Calculated properties

formula, case, theory, remark, result
methylated amorphous SiO2 with 2.8 × 10¹⁴ Si-CH3/cm² and 1.4 × 10¹⁴ OH/cm² (SiOCH model), "reaction [C4H9O3P]H* + Ru(EtCp)2 → [C4H9O3P]Ru(EtCp)* + EtCpH (Ru(EtCp)2 = bis(ethylcyclopentadienyl)ruthenium) at a full inhibitor layer of butylphosphonic acid (bound by BuPO3H2 + OH* → PC4H10O3* + H2O; 0.7 per nm²), 1.45 nm² surface unit cell", r2SCAN+rVV10, one patch of a glass that a learned potential made; the slab may have a lower form, reacting H-C distance at the transition state 1.44 Å; reacting Ru-O distance at the transition state 2.23 Å; reacting O-H distance at the transition state 1.17 Å; reacting Ru-C distance at the transition state (shortest of 5) 2.12 Å; reacting Ru-C distance at the transition state (longest of 5) 3.07 Å
amorphous Si3N4 surface with 4.3 NH2 nm⁻² and 4.3 NH nm⁻², "reaction N-H* + Ru(tmm)(CO)3 → N-Ru(CO)3(tmm·H)* (Ru(tmm)(CO)3 = tricarbonyl(trimethylenemethane)ruthenium) at a full inhibitor layer of acetic acid (bound by AcOH + NH2* → C2H3O2* + NH3; 4.3 per nm²), 1.16 nm² surface unit cell", r2SCAN+rVV10, one patch of a glass that a learned potential made; other bonds change too; the slab has a lower form, reacting H-C distance at the transition state 1.47 Å; reacting Ru-N distance at the transition state 2.93 Å; reacting N-H distance at the transition state 1.38 Å; reacting Ru-C distance at the transition state 2.24 Å